bare GaN(10-10), band of the antisymmetric Ga-N stretch of N bonded to three Ga and Hf (mixed with the skeletal bend at Ga bonded to four N; the 3rd highest in wavenumber of 3 such; 3 modes per cell) at the reacting site after the step Hf(NMe2)4 → Hf(NMe2)3* + NMe2*, 1.0 nm² cell by r2SCAN+rVV10 (remark: not checked against measurements; the product may have lower forms) => infrared intensity per cell for polarization perpendicular to the surface 5.2 km/mol
monoclinic HfO₂ (space group No. 14), complex of a W substitutional on Hf and a Sr substitutional on Hf (W_Hf–Sr_Hf), charge +1, spin 1/2, about C1 symmetry, nucleus: Hf with 7 O at 2.04 to 2.27 Å, 3.89 Å from the atom with the most spin by PBEsol on HSE06 geometries (remark: this charge is never the stable one) => net unpaired spin inside the atomic Voronoi polyhedron 0.007 electrons
α-cristobalite SiO₂(101), 4.9 ≡Si–OH per nm², one impact of a neutral 25 eV Ar atom, incident along the normal, aimed at a point 0.1 Å from the highest Si atom, on a line that passes 0.87 Å from O at the top and 1.68 Å from H 0.1 Å above the top, slab at 0 K by r2SCAN molecular dynamics (remark: not checked against measurements; one trajectory, not a mean) => final polar angle of the scattered Ar atom relative to the surface normal 55 deg, scattering angle of reflected Ar relative to the incident direction 125 deg